{"formula": "MoTaS4", "sg": "P-6m2, No. 187", "case": "+2% biaxial strain in the (0001) plane", "xc": "PBE+D3(BJ)", "a [Å]": 3.290, "cell parameter along the c axis [Å]": 11.95, "density [g/cc]": 6.006, "mean NN distance [Å]": 2.448, "shortest Mo nearest-neighbour distance [Å]": 2.432, "distance from Mo to its farthest first-shell neighbor [Å]": 2.432}